Calculated properties

compound & symmetry & case & method & remark & result & measured \\
\hline
CeIr3 & R-3m & - & SCAN & doubtful: the average over energy may be far from the value at the Fermi level itself, and can even change the other way & DOS within ~0.4 eV of EF 1.306 states/eV per atom & - \\
Cs2AgAuO2 & Fmmm & - & PBE+D3(BJ) & - & ΔHf -0.89 eV atom⁻¹ & - \\
3R-GaSe & - & - & DFT (LDA) & doubtful: it includes the strain energy of another functional's geometry & ΔHf -0.53 eV atom⁻¹ & GaSe (phase not stated): formation enthalpy -35 kcal/mol, or -0.759 eV/atom (298 K, combustion calorimetry) \\
InGa2AlSb4 (11-20) surface & R3m & film thickness 8.8 Å & PET-OMat-S (machine-learned potential) & - & γ_surf 0.42 J m-2 & - \\